Computed values

[HSE06] rhombohedral InBiLa2N2 (R3m): volume = 24.6 Å3/atom